Calculated properties

With HSEsol, we obtain for AgInSeS in I212121, No. 24 a formation energy per atom of -0.54 eV per atom.
With r2SCAN, we obtain for Li2CdTiO4 in I-42m, No. 121 (face: (0 0 1)) a Wulff-averaged surface energy of 1.04 J/m², a relative area of the most exposed facet family in the Wulff construction of 46 %, a Wulff shape flatness of 1.26, an elongation ratio of the Wulff shape of 1, a particle sphericity from the Wulff construction of 0.93 and a formation energy ΔEf for a 5 nm crystallite of -2.320 eV per atom.